compound; symmetry; functional; formation enthalpy [eV/atom]
HfSiC2; P3m1; optB86b-vdW; -0.14
gamma′-Ni4N; -; DFT (PBE); 0.09